Computed values

## Cr2Rh2C in R-3m
DFT-r2SCAN results
net moment: 0.00 μB/atom

## PdFe$_{3}$ in P4/mmm, No. 123
DFT-r2SCAN results
net moment: 2.28 μB/atom

## Ru$_{2}$EuGe$_{2}$ in I4/mmm, No. 139
DFT-r2SCAN results
net moment: 1.39 μB/atom

## quadruple perovskite Ru$_{4}$Cu$_{3}$LaO$_{12}$
DFT-r2SCAN results
net moment: 0.20 μB/atom

## Pu$_{2}$I$_{2}$Cl$_{3}$ in C2/m, No. 12
r2SCAN+rVV10 results
net moment: 1.57 μB/atom

## TlGdPo$_{2}$ in R$\bar{3}$m, No. 166
r2SCAN+rVV10 results
net moment: 0.00 μB/atom

## Cr$_{2}$MnTl$_{2}$Se$_{6}$ in C2/m, No. 12
DFT-r2SCAN results
net moment: 0.82 μB/atom

## NpPaLi$_{2}$N$_{4}$ in I$\bar{4}$m2, No. 119
DFT-r2SCAN results
net moment: 0.00 μB/atom

## PtKS$_{2}$O$_{9}$ in P$\bar{1}$, No. 2
DFT-r2SCAN results
net moment: 0.03 μB/atom

## Ru$_{2}$CoRbO$_{8}$ in C2/m, No. 12
r2SCAN+U results
net moment: 0.00 μB/atom

## Sc3MnIn3Ge2 in P-62m
DFT-r2SCAN results
net moment: 0.00 μB/atom

## In$_{5}$Pd$_{6}$Ni in Immm, No. 71
DFT-r2SCAN results
net moment: 0.00 μB/atom

## Eu2ZnCoO2S2 in P3m1
DFT-r2SCAN results
net moment: 1.38 μB/atom

## BaNiS$_{2}$O$_{8}$ in C2/m, No. 12
r2SCAN+U results
net moment: 0.00 μB/atom

## Ti$_{4}$La$_{3}$O$_{12}$ in Amm2, No. 38
r2SCAN+U results
net moment: 0.05 μB/atom

## beta-TiCl$_{3}$ in P6$_{3}$/mcm, No. 193
r2SCAN+U+rVV10 results
net moment: 0.00 μB/atom